With GGA-PBEsol, we obtain for BaAu2P4 [Fddd] (+2% biaxial strain in the (010) plane, other dimensions held) a total energy per atom referenced to zero strain of 5.849 meV atom⁻¹ and an average in-plane stress (σxx + σyy)/2 (tensile > 0) of 2.024 GPa.